Compound, Symmetry, Case, Theory, Remark, Result
ScNb2GeC, Cmcm, -, PBEsol, -, E_f -0.67 eV per atom
(10-10) ordered Cd0.25Zn0.75Se surface, #186, -, r2SCAN+rVV10, -, ionisation energy 5.94 eV
KC6, #191, -, r2SCAN, -, average volume per atom 12.2 Å^3/atom
YbTe, #194, -, r2SCAN, -, E_f -1.78 eV per atom
HoCuO3, Pnma, -, r2SCAN+U, 4f moments left out, net magnetization 0.00 μB/atom
Pt5AlI2, I4/mmm, -, r2SCAN+D4, -, E_f -0.30 eV per atom
(010) CuB6Se2 surface, #15, -, r2SCAN, -, ionisation energy 4.40 eV
SnHfO4, #65, -, HSE06, -, calculated Eg (direct) 4.12 eV
Cs2Hg2CdGeTe6, C2/c, -, r2SCAN+rVV10, -, E_f -0.55 eV per atom
(10-11) BeAcSi surface, #194, -, r2SCAN, -, workfunction 2.85 eV
AuIr9Zr10Ge2Sb8, #8, -, r2SCAN+rVV10, -, D_calc 10.57 g/cc; energy above the convex hull of competing phases 16 meV atom⁻¹; cohesive energy 6.44 eV per atom
InBeAsTe, #160, -, r2SCAN+rVV10, -, D_calc 5.32 g/cc; energy above the convex hull of competing phases 29 meV atom⁻¹; cohesive energy 3.41 eV per atom
Cu2O, #64, element: Cu, harmonic phonons in HSE06 (as a correction to r2SCAN's), -, "1D u_rms (Cu, 0 K, HSE06) 0.05 Å; 1D u_rms (Cu, 298 K, HSE06) 0.124 Å"
PtNiCoSi6, #44, spin-orbit: if heavy, "the bands' velocities (r2SCAN, with PBEsol's spin-orbit correction)", -, "unscreened free-carrier plasma energy (r2SCAN meta-GGA, any SOC correction included) 4.67 eV"
OF9P, #146, -, the Bethe-Salpeter equation for an X-ray absorption spectrum (on r2SCAN's bands), -, BSE absorption cross-section at the first O K-edge peak 16.31 Mb
In7GeO12, #148, -, "phonons alone in r2SCAN, at 300 K", -, electron mean free path λ at room temperature (r2SCAN) 45.5 nm